cubic Y2O3 in Ia-3, Al on Y's site next to a vacancy of Y, charge -3, on the Y site with 6 O at 2.28 Å and the Y site with 6 O at 2.25 to 2.33 Å by DFT (r2SCAN) => q_Bader(Y) for one atom 4.5 Å from the defect center 2.19 e, q_Bader(Y) for one atom 4.7 Å from the defect center 2.19 e, q_Bader(Y) for one atom 5.3 Å from the defect center 2.19 e
MoC (molybdenum monocarbide) in P-6m2, Y diffusion by exchange with a vacancy, replacing molybdenum, with a molybdenum-site vacancy as its partner by DFT (r2SCAN) => net Bader charge of the Y atom in the transition state 1.67 e, magnetic moment of Y at the transition state 0 μB, relaxation volume at the saddle point 9.0 Å^3, closest Y-C contact in the saddle-point configuration 2.28 Å, closest Y-Mo contact in the saddle-point configuration 2.86 Å
m-zirconium oxide, pair made of an O vacancy and Y incorporated on the Zr sublattice, charge -1, on the O site with 3 Zr at 2.05 to 2.16 Å, atom: Y with 6 O at 2.16 to 2.38 Å, part of the defect by DFT (r2SCAN) (remark: the vacancy's electrons may be shared out unevenly) => QTAIM atomic charge of Y in the ground state 2.10 e
RhAl (rhodium aluminide) in Pm-3m, Y incorporated on the Rh sublattice by DFT (r2SCAN) => q_Bader(Y) 1.29 e, Y site moment, m(Y) 0 μB, relaxation volume 16.5 Å^3, nearest Y–Al separation 2.77 Å, nearest Y–Rh separation 2.96 Å
Ta2N in P-31m, Y on Ta's site by DFT (r2SCAN) => q_Bader(Y) 1.48 e, Y site moment, m(Y) 0 μB, relaxation volume 6.7 Å^3, nearest Y–N separation 2.26 Å